DFT results

Calculations on the WMoP2N2(012) surface in Pmc2_1 with r²SCAN (remark: may be polar) yield a γ_surf of 2.20 J m-2.
Calculations on the Sc2TaPd9(100) surface in P4/mmm with r²SCAN yield a γ_surf of 2.03 J m-2.
With r²SCAN, we obtain for the (170) surface of MnAuB in Cmcm a γ_surf of 1.41 J m-2.
With r2SCAN+rVV10, we obtain for the (100) surface of B4AsP3 in Pmn21 a γ_surf of 1.83 J m-2.